crystal; symmetry; system; functional; density of states within about 0.2 eV of the Fermi level [states/eV per atom]
NbWMo2C2; P21; (001) surface, 12.1 Å film; r2SCAN+D3(BJ); 0.613